Simulation summary

crystal  symmetry  system  theory  remark  result
tetragonal molybdenum silicide MoSi2  I4/mmm, no. 139  isolated 2.94 nm thick (110) slab, 13 atomic layers, with 5.6 N atoms/nm² adsorbed in an ordered layer on the top face  PBEsol on rescaled r2SCAN geometries  -  density of states at the Fermi level (per atom of the conductor) 0.167 states/(eV atom)
Y(OH)2(H2O)–OY(OH)2(H2O) + H2O (aqueous Y–O cleavage, Y2O3 cluster model)  -  3 further explicit waters, in pure water, hydrolysis  ωB97M-V/SMD//B3LYP-D4  this method missed its lab check; includes the metal's uptake of water; the metal may hold too few waters; forms with a further bridge, which can be much lower, were left out  electronic energy of the transition state relative to the separated reactants (Y-O breaks) -108.2 kJ/mol; electronic energy of the product complex relative to the separated reactants -106.5 kJ/mol
rearranged amorphous Si3N4 with NH2 and NH groups  -  one impact of a neutral 5 eV H atom, incident along the normal, aimed at a point 0.1 Å from the highest Si atom, on a line that passes 0.60 Å from H 0.7 Å above the top and 0.66 Å from N at the top, slab at 0 K  r2SCAN+rVV10 on r2SCAN geometries  not checked against measurements; a longer run might end differently; one trajectory, not a mean; a learned potential made the glass; too near zero to tell its sign  lasting energy change (of the relaxed slab holding the H and whatever left it, at rest, over the untouched slab and the free projectile) 0.04 eV
amorphous mixed oxide of indium, gallium and zinc in the atomic proportions 1:3:6  -  Zn atom (bonded to 5 O; 3.90 Å from the defect) at an O vacancy (charge 0; the missing O was bonded to 2 Ga and 1 Zn; nearest metals Ga at 1.0 Å, Ga at 2.0 Å, Zn at 2.4 Å, Zn at 3.1 Å and Zn at 3.6 Å)  LAK on r2SCAN geometries  such values missed their lab check; a learned potential made the glass  quadrupole coupling C_Q of ⁶⁷Zn 10.0 MHz
missing O atom with H added, near the boundary of amorphous HfO2 on amorphous In2O3  -  0.0 Å into the amorphous HfO2 from interface 1  HISS  one site in one model; the defect moves or rebonds away from this site; a lower structure may be missing; the passivant doesn't stay bonded at the defect; its depth differs with its charge; not checked against measurements  passivation reaction energy (negative if exothermic) exchanging atoms with H2 molecules (Fermi level at mid-gap of amorphous In2O3) -1.98 eV
hexagonal tantalum aluminum carbide Ta2AlC  P6_3/mmc, no. 194  Pt diffusion via vacancies, on Al's site, paired with a vacancy of Al  r2SCAN meta-GGA  this method missed its lab check; diffusion in real samples may be far faster  activation energy of diffusion with equilibrium vacancies (against bulk Al) 3.73 eV
single Au atom adsorbed on Rh(111) at a biaxial strain of −1.5%  -  -  transition-state theory on r2SCAN+rVV10 with PBEsol's prefactor  not checked against measurements; the slab's magnetism may be an artefact; only a scale, as the barrier is under 3 kT  rate per path of hopping in the easiest direction (250 °C) 7.2e+10 s⁻¹; rate per path of hopping in the easiest direction (400 °C) 1.3e+11 s⁻¹
wurtzite BeO  -  O vacancy, net spin 1 μB at charge +1 and 0 μB at charge 0  HISS  such values missed their lab check  relaxation energy (charge +1, from the geometry of charge 0) 1.96 eV; Huang Rhys factor (charge +1, from the geometry of charge 0) 24; effective phonon energy (charge +1, along the +1/0 configuration coordinate) 76 meV; relaxation energy (charge 0, from the geometry of charge +1) 1.89 eV; Huang Rhys factor (charge 0, from the geometry of charge +1) 21; effective phonon energy (charge 0, along the +1/0 configuration coordinate) 82 meV
Ag at the coincidence interface of Mo(110) with Ru(0001)  -  one solute atom per 1.05 nm², matched at 15:16 surface cells, rotated by 24.7°, Ru strained by 3% and 0.9%  r2SCAN meta-GGA  this method missed its lab check; an idealized interface, with no sites tried inside the Ru  Rice-Wang change in the work of separation per solute atom (negative if embrittling) (solute on the Ru fracture surface) -1.16 eV; change in the work of separation per area (solute on the Ru fracture surface) -0.18 J/m²
gas-phase reaction CH3CH2NCH2 → C2H4 + CH2NH  -  -  ωB97M(2)//PBE0-D3(BJ)  not checked against measurements  reaction enthalpy at 298 K 94.0 kJ/mol
Mg-substituted BeO in the zinc blende structure, with a Mg cation site fraction of 4.17%  -  stress-free, one quasi-random Be46Mg2O48 cell  r2SCAN+rVV10  -  effective coordination number of Be 4.0; mean bond length of Be 1.647 Å; effective coordination number of Mg 4.0; mean bond length of Mg 1.865 Å; effective coordination number of O 3.9; mean bond length of O 1.650 Å
HfO2 on Si(001)  -  Si atom (bonded to 1 O at 1.70 Å and 2 Si at 2.41 to 2.43 Å; 3.9 Å from the defect's centre; 0.3 Å into the Si from the interface) at an O vacancy with added H (charge +1; 1.7 Å into the amorphous HfO2 from the interface) in a stack  PBEsol ΔSCF on HSE06 geometries  atoms' shifts narrowly missed their lab check; one small model of the interface; atoms move off their sites; the passivant doesn't stay bonded at the defect; the frozen core made Si's shifts 12% too large in test molecules  core-level Si 2p binding-energy shift (relative to the same atom without the defect) -0.54 eV; initial-state part of the Si 2p shift (relative to the same atom without the defect) -0.08 eV; final-state (screening) part of the Si 2p shift (relative to the same atom without the defect) -0.46 eV
Ge  -  S at a substitutional site adjacent to P at a substitutional site, at the measured lattice, charge +1, atom: P with 3 Ge at 2.34 to 2.35 Å, part of the defect  r2SCAN meta-GGA  -  Bader charge of P (ground state) -0.55 e
R3m-structured InGaZnO4 with 7.7×10²⁰ S atoms per cubic centimeter in place of 1.56% of its O atoms  -  crystal with Ga and Zn in separate layers, periodic array of neutral dopants, site beside 1 Ga and 3 Zn, at the undoped r2SCAN lattice, site symmetry 3m, no spin-orbit coupling  LAK on r2SCAN geometries  not checked against measurements; another form is close in energy, and other methods may prefer it  shift of the valence band edge on doping (aligned at the host's cores) 0.172 eV; spectral weight kept by the valence band edge 55 %; share of the valence band edge on S 19 %; shift of the conduction band edge on doping (aligned at the host's cores) 0.057 eV; spectral weight kept by the conduction band edge 99 %; share of the conduction band edge on S 0.7 %
reaction Si2H6* + Cl* → SiH3SiH2* + HCl* on Ni/Si-terminated NiSi(111) precovered with 6.9 Cl per nm²  -  1.16 nm² cell  rev-vdW-DF2  this method missed its lab check on clean surfaces' barriers; the surface itself rearranges; it binds differently on the clean surface  energy of the transition state less that on the clean surface, both relative to the gas 0.76 eV
lone Ir adatom on biaxially stretched single-layer MoS2 (1.5% tensile strain)  -  -  rev-vdW-DF2  the same calculation in r2SCAN+rVV10 missed its lab check on metal adatoms  adsorption energy from the free atom (negative if bound) -3.538 eV
the gas-phase ligand exchange InHCl2 + SiH4 → InH2Cl + SiH3Cl  -  -  ωB97M-V//ωB97X-D3(BJ)  -  Eckart tunneling factor at the highest transition state (100 °C) 1.1; Eckart tunneling factor at the highest transition state (200 °C) 1.1; Eckart tunneling factor at the highest transition state (300 °C) 1; Eckart tunneling factor at the highest transition state (400 °C) 1
hydroxylated α-Al2O3(0001) (15.3 bridging OH/nm²)  -  C atom (bonded to H and 2 C; one of 6 alike) of intact adsorbed Mg(EtCp)2, coverage 0.73 per nm²  r2SCAN ΔSCF on r2SCAN+rVV10 geometries  its lab check passed, but had no case like this; partly dissociated, with a bond stretched by over 18%  core-level C 1s binding energy (from the vacuum level of the adsorbate-free surface, calibrated to one measured line) 286.77 eV
Ir interstitial in a-Ga2O3  -  charge +1, Fermi level at mid-gap, mean over cells' lowest sites  r2SCAN+rVV10 on r2SCAN geometries  not checked against measurements; a learned potential made the glass  solution energy (against bulk Ir) 1.50 eV; solution energy (against a free Ir atom) -6.07 eV
gaseous Mn(OH)(Me-amd)⁻  -  anion of: (N,N'-dimethylacetamidinato)(hydroxo)manganese  ωB97M-V//ωB97X-D3(BJ)  spin-contaminated  ground-state spin multiplicity 5
near-interface Si dangling bond with three Si back-bonds at HfSiO4/Si(001)  -  0.5 Å into the Si from interface 2, the lower (001) face of Si against HfSiO4, total charge 0, reaction: Si-Cl + H2O → Si-OH + HCl  HISS + transition-state theory with a kT/h prefactor  one path at one site in one model; more than one step, with one saddle converged; not checked against measurements  log10 of the zero-point-corrected forward rate per second (at 125 °C) -3.8; log10 of the zero-point-corrected forward rate per second (at 400 °C) 3.3
amorphous mixed oxide of indium, gallium and zinc in the atomic proportions 1:2:1  -  Ga atom (bonded to 4 O at 1.81 to 1.88 Å), defect-free, quenched sample 8  LAK on r2SCAN geometries  such values missed their lab check; a learned potential made the glass  quadrupole coupling C_Q of ⁷¹Ga 23.0 MHz
the reaction H2* → 2 H* on Al-terminated Al3Ti(110) precovered with 21.4 H per nm²  -  1.4 nm² cell  optB88-vdW//rev-vdW-DF2  the same calculation in rev-vdW-DF2 missed its lab check on clean surfaces' barriers; the barrier may be too high, as the path starts above the reactants' lowest state; the layer rearranges into a higher form than its reference, and a lower one may exist; DFT didn't follow the whole path; the clean surface's value is doubtful; it binds differently on the clean surface  energy of the transition state less that on the clean surface, both relative to the gas 1.13 eV
Si(100)(2×1) with two H atoms per dimer (one on each Si)  -  etch step (*Si)2(*SiH)SiH + H(g) → (*Si)(*SiH)SiH2 + *Si• (H• breaking the Si-Si back bond; biaxially strained by +2%), 1.23 nm² cell  r2SCAN+rVV10  -  zero-point correction to the reaction energy (from the separated reactants to the product) 0.19 eV